Calculated properties

Compound	Symmetry	Case	experiment	Functional	Remark	Result
TiHf<sub>2</sub>N<sub>3</sub>	C2/m, No. 12	Cl-on-N substitution (ClN) (site 2 of 2), 1/15 substitution	-	optB86b-vdW	-	density of states within about 0.4 eV of the Fermi energy 0.403 states/eV per atom
SrSbSe<sub>3</sub>	R-3, No. 148	isolated sheet, 1 ML	-	PET-OMat-S+D3(BJ) (machine-learned potential)	-	cleaving energy 0.3 J m-2
Na<sub>3</sub>HF<sub>2</sub>	C2/m, No. 12	(001) slab, thickness t = 6.3 Å	-	DFT-LDA	-	E<sub>vac</sub> − E<sub>VBM</sub> 5.1 eV
WSSe	R3m, No. 160	isolated sheet, 3 ML	-	HSE06@PBE	doubtful	electron affinity (EA) 4.8 eV
ordered PtSe<sub>0.25</sub>S<sub>1.75</sub>	-	neutral S vacancy (VS) (site 3 of 3) in a sheet, 36-atom supercell	-	DFT (PBE)	doubtful	electron affinity (EA) 5.1 eV
Sb<sub>2</sub>SeTe<sub>2</sub>	R3m, No. 160	isolated sheet, 1 ML	-	DFT-LDA	doubtful: it includes the strain energy of another functional's geometry	E<sub>form</sub> -0.1 eV per atom
MgSn2Br6	P-31m	neutral Mg-on-Sn antisite, 27-atom cell	-	HSE06@PBE	-	theoretical largest E<sub>g</sub> near the Fermi energy 2.666 eV; theoretical E<sub>gap</sub> (HOMO-LUMO) 2.666 eV
HfCl4	P2/c	-	formation enthalpy -237 kcal/mol, or -2.06 eV/atom (298 K)	rev-vdW-DF2	doubtful: it includes the strain energy of another functional's geometry	E<sub>form</sub> -2.0 eV per atom
cubic MoBaO<sub>3</sub>	-	N-on-O substitution (NO), 8.33% N substitution	-	r2SCAN meta-GGA	-	density of states within about 0.4 eV of the Fermi energy 0.349 states/eV per atom
Zn<sub>2</sub>MgO<sub>3</sub>	P3m1, No. 156	neutral Zn vacancy (VZn) (site 2 of 4), pure-element reservoirs, 36-atom supercell	-	DFT (PBEsol)	-	formation energy 6.2 eV
Ni<sub>3</sub>Pd	-	(110)-oriented film, roughly 8 Å in thickness, corresponding to a {111} face of the cubic parent	-	r2SCAN meta-GGA	-	density of states within about 0.2 eV of the Fermi energy 1.087 states/eV per atom; electron spin polarization in an energy window around E<sub>F</sub> -74.86 %; largest local magnetic moment (spin contribution) 0.940 μB
FeB-type TiSi	-	-	-	DFT (PBEsol)	-	cell volume per atom 15 Å3/atom